Calculated properties

Within rev-vdW-DF2, the reaction Ru(Me-amd)2* + H* → Ru(Me-amd)* + HMe-amd* on Al/Ru-terminated RuAl(110) (HMe-amd: N,N'-dimethylacetamidine, Me-amd: N,N'-dimethylacetamidinate) (remark: the saddle is only one stage's, and another may be higher; the barrier may be far too high, as the path may not begin at the reactant's lowest pose; DFT didn't follow the whole path) is found to have a stretched Ru-N bond length in the TS geometry (bond breaking) of 2.22 Å, a N-H bond length in the transition state (forming bond) of 1.38 Å, a rigid-slab imaginary frequency at the first-order saddle point, given as a positive number of 1062 cm-1, a net atomic Bader charges summed over the adsorbate in the transition state of -1.64 e and a ΔZPE‡ (forward) of -0.11 eV.